titanium trichloride, free-standing 2D crystal
functional: r²SCAN
EA: 5.1 eV

Sn2Ge5C (R3m, no. 160)
functional: PET-OMat-S (machine-learned potential)
remark: without LO-TO splitting
maximum zone-center phonon frequency (no LO-TO splitting): 562 1/cm